compound & system & theory & remark & total electron-impact ionization cross section at 50 eV [Å²] & total electron-impact ionization cross section at 70 eV [Å²] & total electron-impact ionization cross section at 100 eV [Å²] & total electron-impact ionization cross section at 200 eV [Å²] & total electron-impact ionization cross section at 500 eV [Å²] & total electron-impact ionization cross section at 1000 eV [Å²] \\
\hline
gaseous Ti(NMe2)3 & name: tris(dimethylamido)titanium & binary-encounter-Bethe (BEB) theory on G0W0 levels//ωB97X-D3(BJ) & not checked against measurements & 29.7 & 31.2 & 30.3 & 24.0 & 14.1 & 8.54 \\
gaseous TiF3(NH3) & name: amminetrifluorotitanium & binary-encounter-Bethe (BEB) theory on G0W0 levels//ωB97X-D3(BJ) & not checked against measurements & 8.56 & 9.83 & 10.3 & 9.22 & 5.97 & 3.77 \\
gaseous Ru(vtms)(CO)4 & name: tetracarbonyl(vinyltrimethylsilane)ruthenium & binary-encounter-Bethe (BEB) theory on Hartree-Fock orbitals with an ωB97M-V threshold & not checked against measurements & 28.1 & 30.6 & 30.5 & 25.1 & 15.1 & 9.28 \\
gaseous CoCp(CO)(N2) & name: carbonyl(cyclopentadienyl)(dinitrogen)cobalt & binary-encounter-Bethe (BEB) theory on G0W0 levels//ωB97X-D3(BJ) & not checked against measurements; a ground state's spin is unsure & 19.8 & 21.6 & 21.8 & 18.6 & 11.6 & 7.28 \\
gaseous MoCpCl(CO) & name: carbonylchloro(cyclopentadienyl)molybdenum & binary-encounter-Bethe (BEB) theory on G0W0 levels//ωB97X-D3(BJ) & not checked against measurements & 23.2 & 24.3 & 23.6 & 18.7 & 11.0 & 6.65 \\
gaseous OsMe & name: methylosmium & binary-encounter-Bethe (BEB) theory on G0W0 levels//ωB97X-D3(BJ) & not checked against measurements & 11.2 & 11.3 & 10.7 & 8.23 & 4.75 & 2.86 \\
gaseous SbH(NEtMe)2 & name: bis(ethylmethylamido)hydridoantimony & binary-encounter-Bethe (BEB) theory on G0W0 levels//ωB97X-D3(BJ) & not checked against measurements & 27.3 & 28.5 & 27.3 & 21.3 & 12.3 & 7.39 \\
gaseous TiCp2Cl & name: chlorobis(cyclopentadienyl)titanium & binary-encounter-Bethe (BEB) theory on G0W0 levels//ωB97X-D3(BJ) & not checked against measurements & 30.3 & 31.7 & 30.6 & 24.0 & 14.0 & 8.48 \\
gaseous TaHCl & name: chlorohydridotantalum & binary-encounter-Bethe (BEB) theory on G0W0 levels//ωB97X-D3(BJ) & not checked against measurements; a ground state's spin is unsure & 10.1 & 10.2 & 9.54 & 7.21 & 4.09 & 2.45 \\
gaseous ZrCp2Me & name: bis(cyclopentadienyl)(methyl)zirconium & binary-encounter-Bethe (BEB) theory on G0W0 levels//ωB97X-D3(BJ) & not checked against measurements & 32.7 & 33.9 & 32.5 & 25.2 & 14.6 & 8.79 \\
gaseous HfEtCl & name: chloro(ethyl)hafnium & binary-encounter-Bethe (BEB) theory on G0W0 levels//ωB97X-D3(BJ) & not checked against measurements; the spin-orbit correction may lower a closed shell slightly too much & 15.3 & 15.5 & 14.6 & 11.1 & 6.33 & 3.79 \\
gaseous SiMe2(OH) & name: hydroxodimethylsilicon & binary-encounter-Bethe (BEB) theory on G0W0 levels//ωB97X-D3(BJ) & not checked against measurements & 11.3 & 11.9 & 11.5 & 9.01 & 5.25 & 3.17 \\
gaseous TaEtCl2 & name: dichloro(ethyl)tantalum & binary-encounter-Bethe (BEB) theory on G0W0 levels//ωB97X-D3(BJ) & not checked against measurements; a ground state's spin is unsure & 18.1 & 18.6 & 17.8 & 13.7 & 7.87 & 4.72 \\
gaseous Y(NH2)(NEtMe)2 & name: amidobis(ethylmethylamido)yttrium & binary-encounter-Bethe (BEB) theory on Hartree-Fock orbitals with an ωB97M-V threshold & not checked against measurements & 26.4 & 28.1 & 27.4 & 21.8 & 12.8 & 7.76 \\
gaseous GaH(OH2) & name: aquahydridogallium & binary-encounter-Bethe (BEB) theory on G0W0 levels//ωB97X-D3(BJ) & not checked against measurements & 6.84 & 7.05 & 6.80 & 5.53 & 3.48 & 2.21 \\